First-principles data

| Crystal | System | Method | Remark | Solute binding energy at the most stable site relative to a substitutional site in bulk Mo, negative if bound [eV] |
|---|---|---|---|---|
| Cr at the Σ13 (510)[001] STGB in bcc Mo | one impurity atom per 0.76 nm² | RPBE | the same calculation in r2SCAN missed its lab check | -0.43 |